Simulation summary

At the PBEsol on HSE06 geometries level, C on O's site next to Y on Zr's site in HfZrO4 (space group Pc) (polar orthorhombic phase, Hf and Zr in alternate (001) planes, charge 0, spin 1/2, on the O site with 2 Hf and 1 Zr at a mean 2.11 Å, about C1 symmetry, nucleus: O with 1 Zr at 2.00 Å, 1 Hf at 2.05 Å and 1 Y at 2.28 Å, 2.81 Å from the atom with the most spin) (remark: this charge is never the stable one) shows an a_iso(¹⁷O) of -4.82 MHz, an electron–nuclear dipolar coupling constant T for ¹⁷O (A∥ = A_iso + 2T) of -2.48 MHz, an oxygen-17 quadrupole coupling constant (QCC) of -1.00 MHz and a net spin within the atom's Voronoi cell of 0.019 electrons.